First-principles data

| crystal | system | theory | remark | energy of the transition state relative to the neutral site alone and NH3 in the gas [eV] |
|---|---|---|---|---|
| regular Ge–Ge pair bond in the near-interface region of GeO2 on Ge(001) | 1.1 Å into the Ge from interface 1, total charge 0, reaction: among the atoms of Ge-Ge + NH3, a step that breaks Ge-Ge, Ge-Ge, Ge-N and N-H and forms Ge-H, Ge-N and Ge-H | RPBE | one path at one site in one model; a more direct path may be much lower; not checked against measurements | 3.53 |
| regular network Hf-O bond near the interface of a-SiO2 with an a-HfO2 overlayer | 2.1 Å into the amorphous HfO2 from interface 1, total charge 0, reaction: among the atoms of Hf-O + NH3, a step that breaks Hf-O, Hf-O, Hf-O, Hf-O, Hf-O, Hf-O, Hf-O and N-H and forms Hf-O, Hf-N, Hf-O and O-H | r²SCAN | one path at one site in one model; a more direct path may be much lower; an end point may not be fully relaxed; more than one step, with one saddle converged; not checked against measurements | 2.19 |